r2SCAN+rVV10 run on SrMg2As2 in P-3m1, trigonal finished: average volume of strontium atoms by Bader partitioning = 19.7 Å^3, average volume of magnesium atoms by Bader partitioning = 7.0 Å^3, average volume of arsenic atoms by Bader partitioning = 45.1 Å^3
r2SCAN+rVV10 run on alpha-PbO finished: average volume of lead atoms by Bader partitioning = 25.7 Å^3, average volume of oxygen atoms by Bader partitioning = 13.9 Å^3
DFT (r2SCAN) run on AlNb(PO4)2(SO4) in Cc finished: average volume of aluminum atoms by Bader partitioning = 3.2 Å^3, average volume of niobium atoms by Bader partitioning = 8.9 Å^3, average volume of phosphorus atoms by Bader partitioning = 2.8 Å^3, average volume of sulfur atoms by Bader partitioning = 3.3 Å^3, average volume of oxygen atoms by Bader partitioning = 15.9 Å^3
DFT (r2SCAN) run on Ni2TiGa in P63/mmc finished: average volume of nickel atoms by Bader partitioning = 14.1 Å^3, average volume of titanium atoms by Bader partitioning = 10.0 Å^3, average volume of gallium atoms by Bader partitioning = 13.8 Å^3